Computed values

According to ωB97M-V//ωB97X-D3(BJ), the unimolecular decomposition of CHFBr2(g) to CFBr2(g) and H(g) (remark: not checked against measurements) has a bond dissociation energy at 0 K of 4.12 eV.
At the B2GP-PLYP-D3(BJ)//ωB97X-D3(BJ) level, the gas-phase dissociation Mo(NtBu)H → Mo(NtBu) + H (remark: not checked against measurements; a ground state's spin is unsure; spin-contaminated) shows a bond dissociation energy at 0 K of 2.91 eV.
According to PBE0-D3(BJ)//ωB97X-D3(BJ), the gas-phase dissociation GaMe2(NMe3) → GaMe2 + NMe3 (remark: not checked against measurements) has a bond dissociation energy at 0 K of 0.71 eV.
According to B2GP-PLYP-D3(BJ)//ωB97X-D3(BJ), the gas-phase dissociation Rh(MeCp)(C2H4) → Rh(MeCp) + C2H4 (remark: not checked against measurements) has a bond dissociation energy at 0 K of 2.27 eV.
At the PBE0-D3(BJ)//ωB97X-D3(BJ) level, the gas-phase dissociation AlH(OSiMe3) → Al(OSiMe3) + H (remark: not checked against measurements) shows a bond dissociation energy at 0 K of 1.47 eV.
According to CCSD(T)//ωB97X-D3(BJ), SeCl(NCO) → SeCl + NCO (gas phase) (remark: not checked against measurements) has a bond dissociation energy at 0 K of 2.49 eV.
According to PBE0-D3(BJ)//ωB97X-D3(BJ), the unimolecular decomposition of RuH2(CO)(g) to RuH(CO)(g) and H(g) (remark: not checked against measurements) has a bond dissociation energy at 0 K of 2.78 eV.
At the B2GP-PLYP-D3(BJ)//ωB97X-D3(BJ) level, the gas-phase dissociation TeF5 → TeF4 + F (remark: not checked against measurements) shows a bond dissociation energy at 0 K of 1.62 eV.
According to PBE0-D3(BJ)//ωB97X-D3(BJ), the gas-phase dissociation SnCl4(NHMe2) → SnCl4 + HNMe2 (remark: not checked against measurements) has a bond dissociation energy at 0 K of 0.84 eV.
According to PBE0-D3(BJ)//ωB97X-D3(BJ), the unimolecular decomposition of TaHF3(g) to TaHF2(g) and F(g) (remark: not checked against measurements; a ground state's spin is unsure) has a bond dissociation energy at 0 K of 5.88 eV.
According to PBE0-D3(BJ)//ωB97X-D3(BJ), the unimolecular decomposition of CClBrI2(g) to CClI2(g) and Br(g) (remark: not checked against measurements) has a bond dissociation energy at 0 K of 2.10 eV.
According to B2GP-PLYP-D3(BJ)//ωB97X-D3(BJ), the gas-phase dissociation SiF2(OMe) → SiF2 + OCH3 (remark: not checked against measurements) has a bond dissociation energy at 0 K of 2.92 eV.